First-principles data

## CaLaCo4Ge4 [P4/mmm], Zr_La center, site fraction 1/4
HSE06 hybrid DFT results
density of states within about 0.4 eV of the Fermi energy: 0.302 states/eV per atom

## A15 Ta3Au, Ti_Au center, site fraction 1/8
HSE06 hybrid DFT results
density of states within about 0.4 eV of the Fermi energy: 0.759 states/eV per atom

## Ti3Pt [Pm-3n], Al_Ti center, site fraction 1/24
r2SCAN meta-GGA results
density of states within about 0.4 eV of the Fermi energy: 1.100 states/eV per atom

## Ir5Sn7 [I4mm]
r2SCAN+SOC results
density of states within about 0.4 eV of the Fermi energy: 0.363 states/eV per atom

## HfSi [C2/c]
r2SCAN meta-GGA results
density of states within about 0.4 eV of the Fermi energy: 0.286 states/eV per atom
G_VRH: 102.7 GPa
E_VRH: 253.9 GPa
ν (Hill average): 0.237
speed of sound (longitudinal, polycrystalline): 5.409 km/s
v_t (polycrystal): 3.177 km/s

## Ti2Co4Al3 [P-3m1]
r2SCAN meta-GGA results
density of states within about 0.4 eV of the Fermi energy: 0.408 states/eV per atom
DOS spin polarization near E_F: 30.46 %
largest local magnetic moment (spin contribution): 1.301 Bohr magnetons

## 1T-HfTe2 [P-3m1], Ca substituting for Hf, 1 in 9
r2SCAN meta-GGA results
density of states within about 0.4 eV of the Fermi energy: 0.259 states/eV per atom

## Ti2TaNbCo12 [P4/mmm], Mo_Ti center, site fraction 1/4
r2SCAN meta-GGA results
density of states within about 0.4 eV of the Fermi energy: 0.882 states/eV per atom

## ScNi4Cu [F-43m], neutral V_Sc center, 24-atom simulation cell
MS2 results
density of states within about 0.4 eV of the Fermi energy: 0.940 states/eV per atom

## Fe2CoNi4 [I4/mmm], Ru_Fe center, 10% Ru-doped
vdW-DF2 results
density of states within about 0.4 eV of the Fermi energy: 1.438 states/eV per atom
DOS spin polarization near E_F: -18.85 %
total spin moment per cell: 35.42 Bohr magnetons
largest local magnetic moment (spin contribution): 2.192 Bohr magnetons

## D022 NbPd3 [I4/mmm], Sn substituting for Pd (site 1 of 2), 1 in 27
HSE06 hybrid DFT results
density of states within about 0.4 eV of the Fermi energy: 0.372 states/eV per atom

## Ta2GaC MAX phase [P63/mmc], Ag_Ga center, site fraction 1/8
r2SCAN+D3(BJ) results
density of states within about 0.4 eV of the Fermi energy: 0.337 states/eV per atom